Simulation summary

crystal, space group, system, functional, remark, highest phonon wavenumber at q = 0 (without LO–TO splitting) [cm⁻¹]
Al1 Cr1 Mn1, I4mm, -, r²SCAN, without LO-TO splitting, 433
Ga2NP, P3m1, -, SOGGA11, without LO-TO splitting, 615
Li3 Zn1, Pm-3m, constrained to the ZnAg3 lattice, r²SCAN, without LO-TO splitting, 412
B1 C1 Zr2, Pmma, -, GGA-PBEsol, without LO-TO splitting, 596
lanthanum dititanate (La2Ti2O7), C2/m, -, GGA-PBEsol, without LO-TO splitting, 835
C1 Co1 Mg1 Ni2, P4/mmm, -, r²SCAN, without LO-TO splitting, 649
Hg3 Mg1 S2 Te2, R3m, +1% (0001) biaxial strain, GGA-PBEsol, without LO-TO splitting, 271
As1 Ga2 In1 Sb2, P3m1, -, HSE, without LO-TO splitting, 226
SrSnN2, I-42d, -, GGA-PBEsol, without LO-TO splitting, 655
Co1 Rh1 Ta1, P63/mmc, -, r²SCAN, without LO-TO splitting, 261
Pd1 Pt1 Rh1 Sc1, Pmmm, -, GGA-PBEsol, without LO-TO splitting, 240
sodium hydrosulfide (NaHS), I4/m, -2.4% (001) biaxial strain, r²SCAN, without LO-TO splitting, 2468
ordered MgSe0.5Te0.5, I-42d, -, r²SCAN, without LO-TO splitting, 305
Ga4 N3 P1, Cm, -, GGA-PBEsol, without LO-TO splitting, 584
barium hexafluoroplumbate (BaPbF6), R-3, -, r²SCAN, without LO-TO splitting, 513
ordered Sn0.25Si0.75O2, Cmmm, -, r²SCAN, without LO-TO splitting, 925